DFT results

addition channel of the gas-phase VOCl3 + NH3 reaction leading to V(NH2)(OH)Cl3
functional: ωB97X-D3(BJ)
q(V) (Hirshfeld, product): 0.44 e

addition channel of the gas-phase VOCl3 + CH3OH reaction leading to V(CH3O)(OH)Cl3
functional: ωB97X-D3(BJ)
q(V) (Hirshfeld, product): 0.44 e